Si2 on the mixed nickel/silicon-terminated NiSi (111) surface
functional: optB88-vdW//rev-vdW-DF2
remark: the same calculation in rev-vdW-DF2 missed its lab check; an adsorbate's atoms are at most weakly bonded to each other
E_f (vs. SiH4(g), H2(g)): -0.57 eV

wurtzite AlN with Ca on 4.17% of the cation sites and Si on 4.17% of the cation sites, stress-free, one quasi-random Al44Ca2Si2N48 cell
functional: DFT (PBEsol)
√(C_33^D/ρ): 10.55 km s⁻¹

loss of one H atom from adsorbed (CH3)2NNH2 to the Mo(110) surface, leaving CH3N(CH2)NH2* and H*, at a CH2CHCHCH2 precoverage of 1.8 per nm², periodic surface cell of 1.12 square nanometres
functional: harmonic transition-state theory on optB88-vdW//rev-vdW-DF2
remark: the same calculation in rev-vdW-DF2 missed its lab check on clean surfaces' barriers; may be too fast, as any rise to the separated fragments isn't counted
log10 of the forward rate constant in s⁻¹ at 200 °C: 9.6
log10 of the forward rate constant in s⁻¹ at 300 °C: 10.1
log10 of the forward rate constant in s⁻¹ at 400 °C: 10.5

OH-terminated amorphous HfO2 (6.7 OH nm⁻²), reaction O-[C5H13O2Si]* + Hf(NEtMe)4 → O-Hf(NEtMe)3* + [C5H13O2Si]NEtMe* (Hf(NEtMe)4 = tetrakis(ethylmethylamido)hafnium) at a full inhibitor layer of trimethoxy(propyl)silane (bound by Si(nPr)(OMe)3 + H* → SiC5H13O2* + CH4O; 2.5 per nm²), less one molecule per cell,, 1.19 nm² periodic slab model
functional: HSE06-D3(BJ)//r2SCAN+rVV10
remark: not checked against measurements; an unconfirmed saddle; crowded by its periodic images; one patch of a glass that a learned potential made
activation barrier relative to the adsorbed state: 1.91 eV

a-InZnO (In:Zn = 1:5), Zn atom (neighbours O at 1.92, 1.93, 1.93 and 1.99 Å; nearest metal Zn at 3.12 Å; 2.47 Å from the defect) at interstitial H (charge +1; as a hydroxyl; nearest metals Zn at 2.5 Å, Zn at 2.5 Å, Zn at 2.5 Å, Zn at 2.6 Å and Zn at 2.7 Å)
functional: HSE06 ΔSCF on r2SCAN geometries
remark: not checked against measurements; a learned potential made the glass; without the cell's charged background, about 0.2 eV higher per unit of positive charge
zinc 2p core-level binding energy minus its mean value in the film without defects: -0.05 eV

a-InGaO (In:Ga = 1:1), In atom (bonded to 5 O; to 6 O without the defect; 2.21 Å from the defect) at an O vacancy (charge 0; the missing O was bonded to 3 In and 1 Ga; nearest metals Ga at 1.8 Å, In at 1.8 Å, In at 2.2 Å, In at 2.5 Å and Ga at 3.3 Å)
functional: LAK on r2SCAN geometries
remark: such values missed their lab check, which had only other elements; a learned potential made the glass
C_Q(¹¹⁵In): -217 MHz

low-density amorphous structure of InGaZnO4 at 4.75 grams per cubic centimetre, Ga atom (with a share of the trapped electrons; neighbours O at 1.82, 1.88 and 1.90 Å; nearest metal Zn at 2.59 Å; 1.62 Å from the defect) at an O vacancy (charge 0; the missing O was bonded to 2 Ga and 1 Zn; nearest metals Zn at 1.3 Å, Ga at 1.6 Å, Ga at 1.7 Å, Ga at 3.5 Å and In at 3.8 Å)
functional: HSE06 ΔSCF on r2SCAN geometries
remark: not checked against measurements; a learned potential made the glass
gallium 2p core-level binding energy minus its mean value in the film without defects: -0.33 eV

amorphous In-Ga-Zn oxide (In:Ga:Zn = 3:2:1), O vacancy (charge +1; the missing O was bonded to 3 In; nearest metals In at 2.1 Å, In at 2.4 Å, In at 3.2 Å, In at 3.3 Å and Ga at 3.5 Å)
functional: LAK on r2SCAN geometries
remark: not checked against measurements; a learned potential made the glass; it may ionize in a larger cell; this form is never the stable one in HSE06
rms width of the whole ESR spectrum from In, Ga and H hyperfine coupling: 244.7 mT
standard deviation of the complete electron paramagnetic resonance line shape from hyperfine coupling to all indium, gallium and hydrogen nuclei but the single largest contributor: 79.0 mT
spin participation ratio (as a fraction of a cell of about 170 atoms): 0.108

gas-phase reaction MnCp(CO)2(PH3) → MnCp(CO)(PH3) + CO
functional: ωB97M-V//PBE0-D3(BJ)
remark: this method missed its lab check; unsure, as CCSD(T) disagrees
bond-breaking enthalpy at 298 K: 168.3 kJ/mol
ΔG (298 K, 1 bar): 115 kJ/mol
ΔG (500 K, 1 bar): 79 kJ/mol
ΔG (700 K, 1 bar): 44 kJ/mol

surface reaction IrF6(ads) + Al(ads) → IrF5(ads) + AlF(ads) on Al/Ir-terminated IrAl(110)
functional: rev-vdW-DF2
remark: this method puts whole depositions too far uphill; the surface itself rearranges
Δ_rE for separately adsorbed species: -3.69 eV

Si(100)-(2×1) with H-saturated dimers (1 H on each dimer Si), recoil ejection of H from the surface, 3.724 eV primary knock-on atom H in the topmost position, 1 H–Si bond to the slab, directed along the normal toward vacuum, 1.18 nm² cell, 0 K, one simulation
functional: r2SCAN molecular dynamics
potential energy gain after 2.13 fs: 1.09 eV
potential energy gain after 4.9 fs: 2.45 eV
potential energy gain after 9.02 fs: 3.10 eV
potential energy gain after 14.83 fs: 3.37 eV

V_O near the interface of amorphous HfO2 deposited on monolayer WSe2, distance to interface 2 = 4.2 Å, in a-HfO2, Hf coordination number 3
functional: r2SCAN+rVV10
remark: one site in one model; shallow levels aren't counted; a nearby site is lower; a lower state of another sort isn't counted; a lower structure may be missing
stable charge state q for all Fermi levels in the gap of the WSe2 monolayer: 2 e

reactant complex of the gas-phase abstraction Ni(dmap)2 + H → Ni(CH3N(CH3)CH2CH(CH2)O)(dmap) + H2, doublet; dmap: 1-dimethylamino-2-propoxide
functional: PW6B95-D3(BJ)//ωB97X-D3(BJ)
remark: not checked against measurements
enthalpy relative to the separated reactants at 298 K: -76.2 kJ/mol

β-Si3N4(0001) with 6.0 NH2 and 6.0 NH per nm², etch step (*N)2(*NH)Si(OH) + H2O(g) → (*N)2Si(OH)2···*NH2 (H2O adding across the Si-N back bond (to *NH), with a neighbouring group of the surface as the proton's relay), 1.50 nm² cell
functional: r2SCAN+rVV10
zero-point contribution to the activation barrier measured from the adsorbed reactant: 0.01 eV
ZPE(TS) − ZPE(separated reactants): 0.09 eV
change in zero-point energy upon adsorption, before reaction: 0.08 eV
vibrational zero-point correction to the product energy with respect to the infinitely separated reactants: 0.16 eV

the reaction 3 IrF6(g) + 19/2 SiH3N(CH3)2(g) → Ir3Si5(s) + 9/2 SiF4(g) + 19/2 HN(CH3)2(g) + 19/2 H2(g)
functional: ωB97M(2) with measured sublimation enthalpies and rev-vdW-DF2's formation energy of the solid
remark: the same calculation in ωB97M-V missed its lab check
enthalpy change of the reaction at 298 K: -47.68 eV

α-aluminum(III) oxide, C substituting for Al, charge +3, spin 1, about C1 symmetry, nucleus: Al with 6 O at 1.84 to 2.03 Å, 2.0 Å from the atom with the most spin
functional: PBEsol on HSE06 geometries
remark: the isotropic part lacks core polarization
isotropic ²⁷Al HFCC: -10.2 MHz
axial hyperfine coupling constant b of ²⁷Al with A∥ = a + 2b: -0.19 MHz

a free-standing (0001) film of 3 cation layers cut from wurtzite (P63mc) ZnO, 2×2 cell, with 1 × (O²⁻ added on the positive face and O²⁻ taken off on the negative face) per 36 Å² cell
functional: r2SCAN+rVV10
remark: not checked against measurements
average bond length in cation layer 1 from the positive polar surface: 1.988 angstrom
average bond length in cation layer 2 from the positive polar surface: 1.977 angstrom
average bond length in cation layer 3 from the positive polar surface: 1.900 angstrom

tetragonal (P42/nmc) Hf0.5Zr0.5O2 with Sc on 6.25% of the cation sites and W on 3.12% of the cation sites, stress-free, one quasi-random Zr15Hf14Sc2WO64 cell
functional: DFT (PBEsol)
remark: the same calculation in r2SCAN+rVV10 missed its lab check
average clamped static dielectric constant: 56.2
lowest principal static dielectric constant at constant strain: 20.2
ε_2^S (static, ε_1^S ≤ ε_2^S ≤ ε_3^S, principal values): 69.1
largest principal static dielectric constant at fixed strain: 79.4

amorphous indium gallium zinc oxide with an atomic ratio of In:Ga:Zn = 2:1:1, O atom (bonded to 2 In and 1 Zn; 3.37 Å from the defect) at an O vacancy holding two H (charge +2; as one H on metal and a hydroxyl; the missing O was bonded to 4 In; nearest metals In at 2.0 Å, In at 2.3 Å, In at 2.4 Å, In at 2.7 Å and In at 3.6 Å)
functional: r2SCAN meta-GGA
remark: such values missed their lab check; a learned potential made the glass; the sign means little, as η is near 1
NQCC C_Q for ¹⁷O: 3.47 MHz
quadrupolar asymmetry parameter η_Q: 0.99

zincblende carborundum, Sc substituting for C, q = +1, Sc relaxed off-site to a vacancy–interstitial-like geometry, no electron–phonon scattering, defect density 1e20 cm⁻³
functional: r2SCAN + T-matrix and Boltzmann transport
remark: this method missed its lab check on dopants that give free carriers; may not be converged in the phonon mesh
phonon thermal conductivity at 300 K with the defect's mass mismatch but unchanged force constants: 316 W/m-K

bare Cu(111) vs. the (0001) face of β-Si3N4 with 6.0 OH and 6.0 NH per nm², initial uptake of tetrakis(ethylmethylamido)hafnium with no inhibitor, precursor pressure of 10 Pa
functional: transition-state theory on rev-vdW-DF2//r2SCAN+rVV10 (no better than guessing on published processes)
remark: this method missed its lab check on sticking probabilities; first steps on ideal surfaces, not a film's selectivity; the slab has a lower form; this approach missed its lab check on selectivity; uptake on Cu(111) may be too high; uptake on hydroxylated Si3N4 may be too high
log₁₀ of the uptake-rate ratio of Cu(111) to hydroxylated Si3N4 at 150 °C: 0.0
log₁₀ of the uptake-rate ratio of Cu(111) to hydroxylated Si3N4 at 250 °C: -0.4
log₁₀ of the uptake-rate ratio of Cu(111) to hydroxylated Si3N4 at 350 °C: -1.4

gas-phase reaction Ru(C6H6)(tmm) → Ru(tmm) + C6H6, tmm: trimethylenemethane
functional: rev-vdW-DF2//PBE0-D3(BJ)
remark: not checked against measurements
Δ_rH(298 K): 297.5 kJ/mol

gaseous Ge(SiMe3)Cl3⁻, doublet, anion of: trichloro(trimethylsilyl)germane
functional: ωB97X-D3(BJ)
lowest Hirshfeld atomic spin density among the Cl atoms: 0.07
highest Hirshfeld spin population among the chlorine atoms: 0.17

the gas-phase dissociative ionization e⁻ + RuClBr → RuBr⁺ + Cl + 2 e⁻
functional: B2GP-PLYP-D3(BJ)//ωB97X-D3(BJ)
remark: not checked against measurements
thermodynamic threshold energy at 0 K: 11.91 eV

Cu2O(100) with a bridging OH density of 5.6 nm⁻², as a model of the native oxide on Cu, reaction Ru(EtCp)2 → C14H17Ru* + H* (by C-H scission, and then H2O leaves to the gas; Ru(EtCp)2 = bis(ethylcyclopentadienyl)ruthenium) at a full inhibitor layer of (dimethylamino)trimethylsilane (bound by SiMe3(NMe2) + H* → SiC3H9* + C2H7N; 2.8 per nm²), 1.43 nm² slab cell, gas phase at 10 Pa
functional: transition-state theory on rev-vdW-DF2//r2SCAN+rVV10
remark: not checked against measurements; a higher saddle may lie on the way; a surface atom is drawn up, over an unknown barrier; an unconfirmed saddle; with estimated vibrations
log10 of the net rate per site in s⁻¹ at 150 °C, for this reaction in the absence of competing ones: -32.6
log10 of the net rate per site in s⁻¹ at 250 °C, for this reaction in the absence of competing ones: -25.9
log10 of the net rate per site in s⁻¹ at 350 °C, for this reaction in the absence of competing ones: -21.3

CH2C(O)O* + O* -> CHC(O)O* + OH* on Ru (10-11)
functional: r2SCAN+rVV10//rev-vdW-DF2
remark: the same calculation in rev-vdW-DF2 missed its lab check
E_act vs. separately adsorbed reactants: 1.77 eV

amorphous Si2N2O, reaction Si-O + HBr → Si-Br + H-O of one molecule with one Si-O bond, at one 1.62 Å bond picked for a low transition state, with the attacked Si bonded to 2 O and 2 N, and the leaving O to 2 Si at an angle of 120° to the bond
functional: r2SCAN+rVV10
remark: barely checked against measurements; a learned potential made the glass; probably about 0.2 eV too low, to judge by coupled cluster on molecules; the attacked bond doesn't fully break; a higher saddle may lie on the way
TS energy (relative to the isolated molecule and bare glass): 0.83 eV
activation energy relative to the molecule's lowest-energy state next to the bond: 0.40 eV

α-cristobalite SiO2(101) with a single-silanol density of 4.9 × 10^14 cm⁻², etch step (*O)2SiF2 + H(g) → (*O)SiHF2 + *O• (H• breaking the Si-O back bond, from the Si side; once the site has reacted with 1 HF), in-plane supercell area: 1.63 nm2
functional: transition-state theory on HSE06-D3(BJ)//r2SCAN+rVV10
remark: this method missed its lab check on barriers; semilocal DFT tends to lower or remove radicals' barriers
log10 of the reaction rate per free site (s⁻¹) from the gas at 1 Torr and 25 °C: -38.8
log10 of the reaction rate per free site (s⁻¹) from the gas at 1 Torr and 250 °C: -19.9
log10 of the reaction rate per free site (s⁻¹) from the gas at 1 Torr and 600 °C: -9.9

second transition state in the aqueous cleavage of the Si-O bond of SiF2-O in the ring SiF2O(SiH2O)2 (a cluster model of strained SiO2) by HF2⁻, 3 further explicit waters, etchant at 1 mol/L, associative path; at this point: Si-O forms and H transfer
functional: B3LYP-D4/C-PCM
Si–O(leaving group) distance: 1.717 angstrom
magnitude of the imaginary vibrational frequency: 67 cm-1
length of the forming Si–O bond: 3.116 angstrom
∠(incoming group···central atom–leaving group): 75 °

gas-phase reaction SiCl3(OiPr) → SiCl3 + OiPr
functional: a collision-limit estimate on CCSD(T)//PBE0-D3(BJ)
remark: not checked against measurements
maximum possible log10 k∞ at 200 °C, k∞ in s⁻¹: -36.1
maximum possible log10 k∞ at 300 °C, k∞ in s⁻¹: -26.3
maximum possible log10 k∞ at 400 °C, k∞ in s⁻¹: -19.4

rutile SnO2 (P42/mnm), Al on Sn's site, in its lowest form at each charge
functional: HSEsol
remark: not checked against measurements
lowest principal value of the defect elastic dipole, q = -1, Fermi energy at the valence-band maximum (expansion positive): -14.1 eV
median eigenvalue of P_ij for q = -1 and E_F = E_v (positive = lattice expansion): -9.9 eV
P_1 in the -1 charge state for E_F = E_v (elastic dipole principal values ordered P_1 ≥ P_2 ≥ P_3, positive for dilatation of the crystal): -8.1 eV

amorphous indium gallium zinc oxide with an atomic ratio of In:Ga:Zn = 1:3:2, Ga atom (bonded to 5 O at 1.90 to 2.05 Å), quenched sample no. 1, free of defects
functional: LAK on r2SCAN geometries
remark: such values missed their lab check; a learned potential made the glass
⁷¹Ga QCC (C_Q): 18.5 MHz